When a 2D sheet of TaSnS4 (P21/m, monoclinic) (1-layer slab) is calculated with r2SCAN+rVV10, the formation energy is -0.8 eV per atom.

When a 2D sheet of Zr2TaSe6 (R-3, rhombohedral) (1-layer slab) is calculated with HSE06+D3(BJ) (remark: doubtful: it includes the strain energy of another functional's geometry), the formation energy is -1.1 eV per atom.

We ran HSE06 hybrid DFT on CaPd4Bi2 (P42/mnm) (remark: doubtful: it includes the strain energy of another functional's geometry) and found that its formation energy is -0.6 eV per atom.

We ran SOGGA on Ga2Al5P4Sb3 (R3m) and found that its formation energy is -0.2 eV per atom.

We ran PET-OMAD-S (machine-learned potential) on Ti2NbAl3 (P-3m1) and found that its formation energy is -0.3 eV per atom.

When InAl4As3Sb2 (Cm, monoclinic) is calculated with PET-OMat-S+D3(BJ) (machine-learned potential), the formation energy is -0.2 eV per atom.

We ran MACE-MPA-0 (machine-learned potential) on NiPd7Cu2 (Amm2, orthorhombic) and found that its formation energy is 0.0 eV per atom.

We ran PBEsol+D3(BJ) on a 2D sheet of In2Sb2Se3Te3 (P1, triclinic) (1-layer slab) (remark: doubtful: it includes the strain energy of another functional's geometry) and found that its formation energy is -0.1 eV per atom.